Computed values

Within LAK on r2SCAN geometries, an In atom (bonded to 5 O at 2.05 to 2.21 Å) in amorphous InGaZnO4 (a-InGaZnO4) (pristine, quenched model 4) (remark: such values missed their lab check, which had only other elements; a learned potential made the glass) is found to have a C_Q(¹¹⁵In) of 225 MHz.